compound  symmetry  functional  remark  result
In2Nb  P4/mmm, no. 123  HSE06  -  volume 21.5 Å³/atom
Cu2CaTe2  P-3m1, no. 164  SevenNet-l3i5 (machine-learned potential)  without LO-TO splitting  top optical phonon 174 cm-1
MoNbTiGe  P4mm, no. 99  AM05  -  volume 15.7 Å³/atom
HfTl2Cl2Br4  C2/m, no. 12  PBEsol  -  theoretical band gap 3.02 eV